Crystal	Space group	Theory	5d-projected local density of states at the Fermi level per eV per barium atom	4d-projected local density of states at the Fermi level per eV per molybdenum atom	4s-projected local density of states at the Fermi level per eV per arsenic atom	4p-projected local density of states at the Fermi level per eV per arsenic atom
hexagonal Ba2Mo3As3	P-6m2	r²SCAN	0.10	0.20	0.001	0.032